Simulation summary

Formula	Case	Method	Remark	Total-energy change for uptake of that oxygen atom by the electrode [eV]
orthorhombic (Pca2_1) Hf0.5Zr0.5O2(001) ferroelectric capacitor with Ti-terminated TiB2(0001) electrodes at zero bias	8 cation planes thick, ordered alloy, AlB2-type TiB2 strained to fit the film, abrupt single-domain model, polarization counted from cubic fluorite, polarized from bottom to top, with one O moved from the film's outermost layer into the electrode at the top interface, one per 79 Å², neutral cell	LDA on r2SCAN+rVV10 geometries	the same calculation in r2SCAN+rVV10 missed its lab check; includes a change in the film far from the defect	6.23
orthorhombic (Pca2_1) ZrO2(001) ferroelectric capacitor with W(110) electrodes at zero bias	8 cation planes thick, bcc W strained to fit the film, abrupt single-domain model, polarization counted from cubic fluorite, polarized from bottom to top, with one O moved from the film's outermost layer into the electrode at the bottom interface, one per 80 Å², neutral cell	RPBE on r2SCAN+rVV10 geometries	the same calculation in r2SCAN+rVV10 missed its lab check	2.80